We ran MACE-MPA-0 (machine-learned potential) on monoclinic Zn<sub>3</sub>Si<sub>2</sub>GeP<sub>6</sub> (C2, no. 5) and found that its atomic volume is 20 Å3/atom.
We ran GGA-PBEsol on a neutral Na vacancy in trigonal sodium iridium fluoride Na<sub>2</sub>IrF<sub>6</sub> (P-31m, no. 162) (supercell size: 27 atoms) and found that its near-Fermi-level density of states (DOS, window half-width ≈ 0.4 eV) is 0.538 states/eV per atom, its spin polarisation near the Fermi level is -73.60 %, its cell spin magnetic moment is 4 μB and its largest local spin magnetic moment μ<sub>spin</sub> is 0.699 μB.
When IrPTe (Pmn21) is calculated with TM, the E<sub>form</sub> is -0.5 eV atom⁻¹.
We ran r²SCAN on a neutral Ir vacancy (next to 2 Co and 10 Ir) in tetragonal Ir-Co compound Ir<sub>8</sub>Co (I4/mmm, no. 139) (supercell of 27 atoms, under iridium-rich conditions) and found that its E<sub>form</sub> is 1.6 eV.